Calculated properties

hybrid DFT (HSE06) run on Y5RhAu4 [P4/mmm], (110) facet, 5.0 Å thick layer (remark: doubtful: it includes the strain energy of another functional's geometry) finished: surface energy per unit area = 1.02 J/m^2